Calculated properties

crystal	symmetry	system	method	remark	result
gas-phase ligand-exchange reaction Rh(C2H5)2Cl + Zn(C2H5)2 → Rh(C2H5)3 + Zn(C2H5)Cl	-	-	ωB97X-D3(BJ)	-	R_Rh–Cl (reacting bond in reactant 1) 2.23 Å; Mayer bond index for the Rh-Cl bond that reacts in the first reactant 0.87; q(Rh) (Hirshfeld, reactant 1) 0.34 e; separation between the Zn and C atoms of the second reactant's reacting bond 1.96 Å; Mayer bond order in reactant 2 of the Zn–C bond involved in the reaction 0.97; Hirshfeld charge on Zn in the second reactant 0.48 e
adsorbate-free Si(001)-(2×1) strained biaxially by +1.5% in the surface plane	-	neutral Te atom on Si's site, 2.44 nm² surface cell	RPBE//r2SCAN+rVV10	r2SCAN+rVV10 missed its lab check; may include the trapping of the dopant's carrier	layer-9-to-layer-2 segregation energy, negative values favour segregation -1.15 eV; E(layer 6) − E(layer 9) -0.35 eV
amorphous InGaZnO4 of low density (5.53 g/cm³)	-	O atom (bonded to 2 In and 1 Zn; 3.32 Å from the defect) at an O vacancy with one H 2.5 Å away (charge -1; as H on metal; the missing O was bonded to 4 In; the metals nearest to the vacant site are In at 1.9 Å, In at 2.0 Å, In at 2.5 Å, In at 2.7 Å and Ga at 3.6 Å)	HSE06 on r2SCAN geometries	such values missed their lab check; a learned potential made the glass; metals trap two of the electrons, and in HSE06 such forms are almost never as stable as charge +1; includes a lasting rearrangement of the glass	¹⁷O NMR quadrupolar coupling parameter C_Q 4.88 MHz
cubic RuTi	Pm-3m, cubic	palladium diffusion via vacancies, Ti-substitutional, in a pair with V_Ti, rich limits at Δμ_i = 0 or zero vacancy formation energy, whichever is reached first, without other compounds	optB86b-vdW on r2SCAN geometries	the same calculation in r2SCAN missed its lab check; may not be converged with the cell's size; an upper bound; diffusion in real samples may be far faster	Ru-rich activation energy for diffusion via equilibrium vacancies 4.88 eV; Ti-rich activation energy for diffusion via equilibrium vacancies 6.41 eV
bare TiN(100)	-	one impact of a neutral 50 eV Ar atom, incident at 55° from the normal, on a line that passes 1.89 Å from N at the top and 1.72 Å from Ti 0.2 Å below the top, slab at 0 K, depths below the host's highest atom, negative above it	r2SCAN molecular dynamics	one trajectory, not a mean	depth of the projectile at t = 26.1 fs -1.77 Å; depth of the projectile at t = 30.5 fs -1.45 Å; depth of the projectile at t = 43 fs -0.96 Å; depth of the projectile at t = 60.7 fs -1.31 Å; depth of the projectile at t = 86.8 fs -2.79 Å; depth of the projectile at t = 106.1 fs -4.02 Å
CH3* → CH2* + H* on θ-CuAl2(101) (Al/Cu-terminated)	-	-	rev-vdW-DF2	-	C-H bond length in the transition state (breaking bond) 1.92 Å; absolute value of the transition-state imaginary frequency, frozen slab 881 cm⁻¹; q_ads(TS), net Bader charge -1.05 e; zero-point vibrational energy correction to the forward reaction barrier -0.14 eV
a Si dangling bond (backed by two C and one O) with added H near the interface of SiO2 on 3C-SiC(001)	-	0.7 Å into the 3C-SiC from interface 1	r2SCAN	one site in one model; this method missed its lab check	d(Si-H), q = 0 1.452 Å; harmonic Si-H stretch frequency at charge 0 2418 cm⁻¹; anharmonic ν(Si-H), q = 0 2361 cm⁻¹; harmonic Si–deuterium stretch wavenumber, q = 0 1740 cm⁻¹; Si-D stretch frequency including anharmonicity, defect charge 0 1710 cm⁻¹
aqueous-phase [WCl2(OH)2(H2O)2]	-	octahedral, S = 1	ωB97M-V/SMD//B3LYP-D4 with no outer waters	-	HOMO energy -7.896 eV; lowest unoccupied MO energy (orbital may be spatially diffuse) 0.425 eV; implicit-solvent free energy of solvation -152.0 kJ mol⁻¹; electric dipole moment 11.54 D